Calculated properties

[r2SCAN+D4] α-Al₂O₃(0001) surface in R3̄c, 8.7 Å film: conduction band minimum below the vacuum level = 1.33 eV; vs measured: Al2O3 (phase not stated): electron affinity 1.35 eV